First-principles data

formula	space group	system	functional	remark	theoretical band gap E_g [eV]	expt.
MnO	Cm	under 6 GPa pressure	HSE06	-	1.92	MnO (manganosite, Fm-3m) at ambient pressure: band gap 3.6 eV
NaUO4	R-3m	+2.4% biaxial strain in the (0001) plane	PBEsol	-	0.00	-
C13H10N4S5	C2	at 0.5 GPa	HSE06+D3(BJ)	-	1.11	-
MgGa2SnN4	Pmm2	-	PBEsol	-	0.62	-
laitakarite (Bi4Se3)	R-3m	-	PBEsol+D3	-	0.00	-
AuIn2	Pnma	(010) biaxial strain, ε = +1%	PBEsol	-	0.00	unstrained AuIn2 (Fm-3m): band gap 0 eV (a metal, no gap)
Sn2Mg2SSe3	P3m1	on the lattice of Pb2Mg2SSe3	GW (G₀W₀@HSE06)	-	1.80	-
tetragonal BCr	-	under 15 GPa pressure	PBEsol	-	0.00	BCr (orthorhombic, Bf type, Cmcm) at ambient pressure: band gap 0 eV (metallic, no gap)
B2SbAs	Cm	-	HSE06	-	1.30	-
C6H9NO4S	P2_1/c	-	HSE06+D3	-	4.88	-
As3NbSc2	I4/mmm	-	HSE06	-	0.00	-
AlAs3In2	Imm2	-	GW (G₀W₀@PBE)	-	0.95	-
F3SrTl	Pm-3m	-	MS1	-	4.68	-
Mo3NbTa2	I4/mmm	-2.25% (001) biaxial strain, out-of-plane dimension fixed	PBEsol	-	0.00	-
SiSn	P6_3mc	-	WC	doubtful: the gap is so narrow that the bands may be crossed or inverted	0.10	-
As3Cl3S2Se	P1	P1 ordered phase, 33% dissimilar pairs	LDA	doubtful: the gap is so narrow that the bands may be crossed or inverted	0.07	-